Calculated properties

In-site Tc (Tc$_{\mathrm{In}}$) in bixbyite diindium trioxide in Ia-3 (charge +2, spin 1, on the In site with 6 O at a mean 2.19 Å, about C2 symmetry, nucleus: In with 6 O at 2.10 to 2.37 Å, 3.41 Å from the atom with the most spin, mean of 2 alike) was studied in DD-PBE0 on HSE06 geometries, where its quadrupolar coupling constant C$_{Q}$ of ¹¹⁵In equals -82.2 MHz and its Voronoi atomic spin population ρ equals 0.005 electrons.